DFT results

According to the study of a defect (r2SCAN+rVV10, against HSE06's band edges), the As_{Se} defect in rhenium sulfide selenide in P-1, No. 2 has an E_form (mid-gap Fermi level, growth conditions favoring the defect) of 0.40 eV.